Simulation summary

RPBE//r2SCAN+rVV10 gives the reaction O-H* + SiH3(NiPr2) → O-SiH3* + HNiPr2 (first ligand exchange) on dried amorphous SiO2, with strained, exposed Si and 1.4 free OH per nm² (A_cell = 1.45 nm²) (remark: r2SCAN+rVV10 missed its lab check on barriers; one patch of a glass that a learned potential made) a transition-state energy relative to the separated reactants of 0.94 eV, a ΔE‡_rev (adsorbed products → TS) of 0.95 eV and an overall Ea (max. rise from any state to a later state, incl. desorption) of 0.94 eV.